Relaxed structures from a DFT study of these cases:
- cleavage on the (001) plane of SiO2 (P42/mnm); rutile-type structure
- the (001) surface of SiO2 (P42/mnm); rutile-type structure

They can include metastable forms, forms that only their symmetry keeps from distorting, and reference structures, such as a clean host or a free molecule. Many lattices were held, and may come from another functional. Learned potentials proposed many of the starting structures, and made any amorphous part.

The crystal (SiO2), relaxed in r2SCAN with the lattice free:
{"group": "P4_2/mnm", "cell": {"a": 4.186, "c": 2.67}, "sites": [["O", "4f", 0.1938, 0.8062, 0.5], ["Si", "2a", 0, 0, 0]]}

A slab (24 O and 12 Si atoms), relaxed in r2SCAN with the first 12 atoms held:
36
Lattice="4.1861 0 0 0 4.1861 0 0 0 27.2" pbc="T T F"
Si 0 0 11.589
O 1.282 1.282 11.589
O 2.905 2.904 11.589
O 3.375 0.811 12.924
Si 2.093 2.093 12.924
O 0.811 3.375 12.924
Si 0 0 14.259
O 1.282 1.282 14.259
O 2.905 2.904 14.259
O 3.375 0.811 15.593
Si 2.093 2.093 15.593
O 0.811 3.375 15.593
O 1.148 1.148 6.125
O 3.045 3.045 6.125
Si 0.003 0.003 6.475
Si 2.096 2.096 7.398
O 3.337 0.855 7.616
O 0.855 3.337 7.616
O 1.275 1.275 8.89
O 2.915 2.915 8.891
Si 0.002 0.002 8.983
Si 2.094 2.094 10.219
O 3.373 0.816 10.264
O 0.816 3.372 10.264
O 1.277 1.277 16.918
O 2.907 2.907 16.919
Si 4.185 4.185 16.964
Si 2.091 2.091 18.198
O 3.364 0.818 18.293
O 0.818 3.363 18.293
O 1.238 1.238 19.566
O 2.942 2.942 19.567
Si 4.183 4.183 19.784
Si 2.089 2.089 20.708
O 3.234 0.944 21.057
O 0.944 3.233 21.057

The crystal (SiO2), relaxed in PBEsol with the lattice free:
{"group": "P4_2/mnm", "cell": {"a": 4.197, "c": 2.681}, "sites": [["O", "4f", 0.1939, 0.8061, 0.5], ["Si", "2a", 0, 0, 0]]}

A slab (48 O and 24 Si atoms), relaxed in r2SCAN with the first 24 atoms held:
72
Lattice="4.1861 -4.1861 0 4.1861 4.1861 0 0 0 27.2" pbc="T T F"
O 2.904 -1.282 11.589
Si 0 0 11.589
Si 4.186 0 11.589
O 1.282 1.282 11.589
O 5.468 1.282 11.589
O 2.904 2.904 11.589
O 3.375 -3.375 12.924
Si 2.093 -2.093 12.924
O 0.811 -0.811 12.924
O 4.997 -0.811 12.924
O 3.375 0.811 12.924
Si 2.093 2.093 12.924
O 2.904 -1.282 14.259
Si 0 0 14.259
Si 4.186 0 14.259
O 1.282 1.282 14.259
O 5.468 1.282 14.259
O 2.904 2.904 14.259
O 3.375 -3.375 15.593
Si 2.093 -2.093 15.593
O 0.811 -0.811 15.593
O 4.997 -0.811 15.593
O 3.375 0.811 15.593
Si 2.093 2.093 15.593
O 3.042 -1.145 6.124
O 1.145 1.145 6.124
O 5.331 1.145 6.124
O 3.042 3.042 6.124
Si 0 0 6.474
Si 4.186 0 6.474
Si 2.093 -2.093 7.398
Si 2.093 2.093 7.398
O 3.334 -3.334 7.615
O 0.852 -0.852 7.615
O 5.038 -0.852 7.615
O 3.334 0.852 7.615
O 2.913 -1.273 8.89
O 1.273 1.273 8.89
O 5.459 1.273 8.89
O 2.913 2.913 8.89
Si 0 0 8.983
Si 4.186 0 8.983
Si 2.093 -2.093 10.219
Si 2.093 2.093 10.219
O 3.371 -3.371 10.264
O 0.815 -0.815 10.264
O 5.001 -0.815 10.264
O 3.371 0.815 10.264
O 2.908 -1.278 16.919
O 1.278 1.278 16.919
O 5.464 1.278 16.919
O 2.908 2.908 16.919
Si 0 0 16.963
Si 4.186 0 16.963
Si 2.093 -2.093 18.199
Si 2.093 2.093 18.199
O 3.366 -3.366 18.293
O 0.82 -0.82 18.293
O 5.006 -0.82 18.293
O 3.366 0.82 18.293
O 2.945 -1.241 19.567
O 1.241 1.241 19.567
O 5.427 1.241 19.567
O 2.945 2.945 19.567
Si 0 0 19.785
Si 4.186 0 19.785
Si 2.093 -2.093 20.708
Si 2.093 2.093 20.708
O 3.238 -3.238 21.058
O 0.949 -0.949 21.058
O 5.135 -0.949 21.058
O 3.238 0.949 21.058

A slab (48 O and 24 Si atoms), relaxed in r2SCAN with the first 24 atoms held:
72
Lattice="4.1861 0 0 0 8.3722 0 0 0 27.2" pbc="T T F"
Si 0 0 11.589
O 1.282 1.282 11.589
O 2.904 2.904 11.589
Si 0 4.186 11.589
O 1.282 5.468 11.589
O 2.904 7.09 11.589
O 3.375 0.811 12.924
Si 2.093 2.093 12.924
O 0.811 3.375 12.924
O 3.375 4.997 12.924
Si 2.093 6.279 12.924
O 0.811 7.561 12.924
Si 0 0 14.259
O 1.282 1.282 14.259
O 2.904 2.904 14.259
Si 0 4.186 14.259
O 1.282 5.468 14.259
O 2.904 7.09 14.259
O 3.375 0.811 15.593
Si 2.093 2.093 15.593
O 0.811 3.375 15.593
O 3.375 4.997 15.593
Si 2.093 6.279 15.593
O 0.811 7.561 15.593
O 1.145 1.145 6.124
O 3.042 3.042 6.124
O 1.145 5.331 6.124
O 3.042 7.228 6.124
Si 0 0 6.474
Si 0 4.186 6.474
Si 2.093 2.093 7.398
Si 2.093 6.279 7.398
O 3.334 0.852 7.615
O 0.852 3.334 7.615
O 3.334 5.038 7.615
O 0.852 7.52 7.615
O 1.273 1.273 8.89
O 2.913 2.913 8.89
O 1.273 5.459 8.89
O 2.913 7.099 8.89
Si 0 0 8.983
Si 0 4.186 8.983
Si 2.093 2.093 10.219
Si 2.093 6.279 10.219
O 3.371 0.815 10.264
O 0.815 3.371 10.264
O 3.371 5.001 10.264
O 0.815 7.557 10.264
O 1.278 1.278 16.919
O 2.908 2.908 16.919
O 1.278 5.464 16.919
O 2.908 7.094 16.919
Si 0 0 16.963
Si 0 4.186 16.963
Si 2.093 2.093 18.199
Si 2.093 6.279 18.199
O 3.366 0.82 18.293
O 0.82 3.366 18.293
O 3.366 5.006 18.293
O 0.82 7.552 18.293
O 1.241 1.241 19.567
O 2.945 2.945 19.567
O 1.241 5.427 19.567
O 2.945 7.131 19.567
Si 0 0 19.785
Si 0 4.186 19.785
Si 2.093 2.093 20.708
Si 2.093 6.279 20.708
O 3.238 0.949 21.058
O 0.949 3.238 21.058
O 3.238 5.135 21.058
O 0.949 7.424 21.058

A slab (48 O and 24 Si atoms), relaxed in r2SCAN with the first 18 atoms held:
72
Lattice="4.1861 -4.1861 0 4.1861 4.1861 0 0 0 28.5" pbc="T T F"
O 2.905 -1.281 12.924
Si 0 0 12.924
Si 4.186 0 12.924
O 1.282 1.282 12.924
O 5.468 1.282 12.924
O 2.905 2.905 12.924
O 3.375 -3.374 14.259
Si 2.093 -2.093 14.259
O 0.811 -0.811 14.259
O 4.998 -0.811 14.259
O 3.375 0.812 14.259
Si 2.093 2.093 14.259
O 2.905 -1.281 15.593
Si 0 0 15.593
Si 4.186 0 15.593
O 1.282 1.282 15.593
O 5.468 1.282 15.593
O 2.905 2.905 15.593
O 0.636 -0.518 6.187
O 3.541 0.532 6.187
Si 2.089 0.006 6.672
O 7.008 -1.224 7.575
O 2.878 -1.126 7.62
O 1.299 1.136 7.621
O 5.541 1.234 7.574
Si 4.3 0.221 7.686
Si 4.064 3.975 7.686
O 3.41 -3.343 8.892
Si 6.266 -2.04 8.855
O 4.954 -0.836 8.891
Si 6.286 2.048 8.855
O 3.403 0.901 8.96
O 4.962 3.293 8.959
O 2.893 -1.279 10.236
O 1.288 1.285 10.235
O 7.059 -1.236 10.257
Si 0.011 0.012 10.277
Si 4.17 -0.006 10.277
O 5.495 1.242 10.257
O 3.389 -3.361 11.593
Si 6.276 -2.086 11.577
O 4.981 -0.822 11.592
O 3.373 0.818 11.59
Si 6.28 2.09 11.577
O 4.997 3.371 11.589
O 0.825 -0.797 16.924
O 5.004 -0.813 16.927
O 3.364 0.795 16.925
O 7.557 0.811 16.928
Si 2.099 2.09 16.94
Si 6.275 2.094 16.94
Si 0.011 0.012 18.24
Si 4.18 -0.015 18.24
O 5.471 -2.898 18.282
O 2.907 -1.293 18.281
O 5.428 1.309 18.26
O 2.95 2.873 18.26
O 0.843 -0.775 19.625
O 5.087 -0.783 19.557
O 3.35 0.768 19.627
O 7.479 0.776 19.558
Si 2.146 2.08 19.662
Si 6.234 2.1 19.662
Si 8.16 -0.122 20.831
Si 4.407 0.114 20.831
O 5.322 -2.886 20.896
O 3.06 -1.308 20.897
O 5.419 1.356 20.943
O 2.962 2.822 20.942
Si 4.191 -2.097 21.845
O 3.667 -3.55 22.33
O 4.717 -0.645 22.33
